[HISS] Si dangling bond (backed by two C and one N) with an added O near the nitrided SiO₂/4H-SiC(112̄0) interface, 0.7 Å into the 4H-SiC from interface 2 (remark: one site in one model; one charge is only metastable; a lower structure may be missing; the passivant also bonds to other atoms; the same calculation in HSE06 missed its lab check): transition level above valence band of 4H-SiC (+1/0) = -0.51 eV
[HSE06] Si dangling-bond site backed by three C and substituted with N, near the Al₂O₃/4H-SiC(0001) interface, 0.9 Å into the 4H-SiC from interface 1, the Si face, (0001), of 4H-SiC against Al2O3 (remark: one site in one model; one charge is only metastable; this method missed its lab check): transition level above valence band of 4H-SiC (+2/+1) = -0.23 eV, transition level above valence band of 4H-SiC (0/-1) = 3.26 eV, transition level above valence band of 4H-SiC (-1/-2) = 3.33 eV